Simulation summary

We ran HSE06 on InGa2Al2N5 (space group Cm) (remark: doubtful: it includes the strain energy of another functional's geometry) and found that its mixing enthalpy with respect to Imm2 Ga3Al2N5 and Imm2 In3Al2N5 is 16.44 meV per atom.